Calculated properties

Formula, Space group, System, Functional, Remark, Result, experimental value
Hf₃O₈Ti, #12, ε_biax = -2.4% in the (001) plane, r²SCAN, -, cell parameter a 9.298 Å; b 6.167 Å; c-axis length 4.924 Å; ρ 8.367 g/cm³; ⟨d_NN⟩ 2.001 Å; shortest center-to-vertex distance in the O coordination polyhedron 1.956 Å, -
orthorhombic perovskite strontium zirconium trioxide, #62, "ε_biax = +2% in the (001) plane, all other strains zero", r²SCAN, -, strain energy 12.28 meV atom⁻¹; ⟨σ_∥⟩ (tension positive) 6.789 GPa, -
HSe₂Y, #31, -, DD-r²SCANH, -, calculated band gap 3.24 eV, -
Au₂PtSc₃, #123, -, r²SCAN, -, average volume per atom 18.8 Å³ per atom, -
CdIn₄P₄Se, #160, lattice fixed to that of CdGa₄P₄Se, GGA-PBEsol, -, calculated band gap 1.17 eV, -
MgSiZn, #189, -, WC, -, average volume per atom 16.6 Å³ per atom, -
AlGaNP, #119, -, r²SCAN, -, average volume per atom 12.9 Å³ per atom, -
CuMnPtSc, #216, -, HISS, -, elastic stiffness constant C44 69.40 GPa; maximum site-projected spin moment 4.550 Bohr magnetons; Poisson's ratio (Voigt–Reuss–Hill average) 0.333, -
La₁₀NP, #10, -, HSE, -, electronic density of states near the Fermi level (within about 0.4 eV) 0.991 states/eV per atom, -
TiP2O6F2, P-3, -, HSE06+D3, -, calculated band gap 4.67 eV, -
Cr₂Ir₃Ru₃, #69, -, GGA-PBEsol, -, K_0 333 GPa, -
Cd3HgSe4, I-42m, -, Stillinger-Weber (force field), without LO-TO splitting, highest optical phonon frequency at Γ 252 1/cm, -
Cs₂MoO₂S₂, #15, -, MACE-MPA-0 (machine-learned potential), -, average volume per atom 30.7 Å³ per atom, -
Sn2S3Se, C2/m, -, r²SCAN+D3(BJ), -, average volume per atom 24.2 Å³ per atom, -
CsF₃LiNa, #107, -, AFQMC, -, cohesion energy 3.972 eV/atom, -
BaCdOSe, #186, -, GGA-PBEsol, -, enthalpy of formation -1.70 eV/atom, -
Cd3Zn3S2Te4, Cm, +1.5% biaxial strain in the (001) plane, LC-ωPBE, -, calculated band gap 5.91 eV, -
Al₂C₃Ta, #164, ε_biax = +1% in the (101̄0) plane, r²SCAN, without LO-TO splitting, highest optical phonon frequency at Γ 678 1/cm, -
NbW, #227, -, rSCAN, -, average volume per atom 16.7 Å³ per atom, -
AgCuZr₆, #200, -, HSE, -, average volume per atom 20.8 Å³ per atom, -
BeSb₂Si, #122, -, PET-OMAD-S (machine-learned potential), -, elastic stiffness constant C44 47.00 GPa; Poisson's ratio (Voigt–Reuss–Hill average) 0.243; v_L (polycrystal) 4.719 km/s; polycrystalline transverse sound velocity 2.751 km/s; Debye temperature (elastic) 314.4 K, -
BaGe₂IrRu, #119, -, SevenNet-0 (machine-learned potential), -, K_0 60 GPa, -
Ag₄CaS₄Sr, #12, -, GGA-PBEsol, -, lowest zone-centre optic mode frequency (negative when imaginary) 44.74 1/cm, -
I₅KNa₄, #71, -, SCAN, doubtful: it includes the strain energy of another functional's geometry, enthalpy of formation -1.62 eV/atom, -
HfOTe, P4/nmm, -, B1WC, -, calculated direct band gap 2.089 eV, -
LuNaTe₂, #166, -, WC, -, CBM effective mass 0.43 mₑ, -
AlBa₂BrO₃, #129, -, r²SCAN+D3(BJ), -, average volume per atom 18.1 Å³ per atom, -
Pb₆S₅Te, #12, -, SevenNet-0 (machine-learned potential), -, average volume per atom 28.5 Å³ per atom, -
zinc monosulfide (ZnS), #59, -, mBJ, -, calculated band gap 3.73 eV, "ZnS (sphalerite, F-43m): band gap = 3.6 eV"
Cd₂PbS₃, #44, [001] axis strained uniaxially by +3%, MACE-MPA-0 (machine-learned potential), -, strain energy 1.187 meV atom⁻¹; uniaxial stress (tension positive) 0.472 GPa, -
Ca₃MgO, #221, lattice fixed to that of Ba₃MgO, GGA-PBEsol, -, electronic density of states near the Fermi level (within about 0.2 eV) 0.593 states/eV per atom; free-carrier plasma energy averaged over all directions 3.663 eV; direction-averaged resistivity scaling figure of merit (ρ_0λ) 20.36 10⁻¹⁶ Ω m², -
Ni2CuGa, P4/mmm, +2.25% shear strain between [110] and [001], OFR2, doubtful, mean carrier speed at the Fermi energy 3.783 10⁵ m/s, -